First-principles data

Within rev-vdW-DF2, SiH3SiH2 adsorbed on Ru(0001) precovered with 1.3 hfac per nm² (1.59 nm² cell, hfac: hexafluoroacetylacetonate) (remark: a bond is so stretched that an adsorbate may be little more than its pieces; an adsorbed state may be short-lived) is found to have a minimum adsorbate–surface Si–Ru distance of 2.33 Å, a minimum adsorbate–surface H–Ru distance of 1.68 Å, a longest intra-adsorbate Si-H bond length of 1.84 Å and a d(Si–Si) in the adsorbate of 2.88 Å.

SiH3SiH2SiH2 adsorbed on Ru/Si-terminated CsCl-type RuSi(110) precovered with 12.3 O per nm² (0.97 nm² cell) was studied in rev-vdW-DF2 (remark: the surface itself rearranges; the layer rearranges into a lower form than its reference; the search may have missed a lower arrangement of the layer; may include a further rebuilding of the surface), where its minimum adsorbate–surface Si–Ru distance equals 2.48 Å, its shortest adsorbate-surface Si-Si bond length equals 2.64 Å, its minimum adsorbate–surface H–Ru distance equals 1.70 Å, its longest intra-adsorbate Si-H bond length equals 1.69 Å and its d(Si–Si) in the adsorbate equals 2.37 Å.